LDA run on Sn2SSe in Pmn21 finished: E_form = -0.4 eV/atom